DFT results

the reaction Si2H6* → 2 SiH3* on Ir(111) precovered with 1.9 hfac per nm², 1.61 nm² cell, hfac: hexafluoroacetylacetonate; r2SCAN+rVV10//rev-vdW-DF2 (remark: not checked against measurements; an adsorbed state may be short-lived; only a state on top of the layer, and a chemisorbed one may have been missed; it may split as it lands; a bond is so stretched that an adsorbate may be little more than its pieces); reaction energy relative to isolated adsorbed species, without coadsorbate interactions -3.66 eV